{"compound": "Mn(N2H4)(SO4)", "space_group": "Pccn", "method": "r2SCAN meta-GGA", "elastic shear modulus [GPa]": 24, "modulus of elasticity [GPa]": 59}
{"compound": "V5Os3B12", "space_group": "P-6m2", "method": "r2SCAN meta-GGA", "elastic shear modulus [GPa]": 236, "modulus of elasticity [GPa]": 564}
{"compound": "Ti2Nb7S14", "space_group": "Cmcm", "method": "r2SCAN meta-GGA", "elastic shear modulus [GPa]": 67, "modulus of elasticity [GPa]": 159}
{"compound": "NbMn4P5", "space_group": "P-6m2", "method": "r2SCAN meta-GGA", "elastic shear modulus [GPa]": 84, "modulus of elasticity [GPa]": 195}
{"compound": "MnNiAs", "space_group": "Pnma", "method": "r2SCAN meta-GGA", "elastic shear modulus [GPa]": 40, "modulus of elasticity [GPa]": 108}
{"compound": "Mn3RhH", "space_group": "P63/mmc", "method": "r2SCAN meta-GGA", "elastic shear modulus [GPa]": 58, "modulus of elasticity [GPa]": 149}
{"compound": "aeschynite-type DyCrWO6", "method": "r2SCAN+U", "elastic shear modulus [GPa]": 101, "modulus of elasticity [GPa]": 257}
{"compound": "Th2CuIn", "space_group": "Fm-3m", "method": "r2SCAN meta-GGA", "elastic shear modulus [GPa]": 14.1, "modulus of elasticity [GPa]": 39.8}
{"compound": "VPd5Se", "space_group": "P4/mmm", "method": "GGA-PBEsol", "elastic shear modulus [GPa]": 53, "modulus of elasticity [GPa]": 142}
{"compound": "ThFe2AlC", "space_group": "Cmcm", "method": "r2SCAN meta-GGA", "elastic shear modulus [GPa]": 64, "modulus of elasticity [GPa]": 164}
{"compound": "ScTaCo4Al2", "space_group": "P4/mmm", "method": "r2SCAN meta-GGA", "elastic shear modulus [GPa]": 104, "modulus of elasticity [GPa]": 257}
{"compound": "Ge2Sb", "space_group": "R-3m", "method": "r2SCAN meta-GGA", "elastic shear modulus [GPa]": 20, "modulus of elasticity [GPa]": 47}